[r2SCAN] FeRh6Ga (C2/m): elastic constant (C46) = 6.7 GPa
[r2SCAN] AlAg2GeS4 (I-4): elastic constant (C11) = 74.6 GPa, elastic constant (C12) = 58.8 GPa, elastic constant (C13) = 55.1 GPa, elastic constant (C33) = 69.5 GPa, elastic constant (C44) = -0.2 GPa, elastic constant (C66) = 13.7 GPa